Calculated properties

ordered Al₁.₅In₀.₅BN₃ [P1, triclinic] by PBE+D3(BJ) (remark: doubtful: it includes the strain energy of another functional's geometry) => energy of mixing from AlInN2 and AlBN2 in the Cm structure 53.20 meV/atom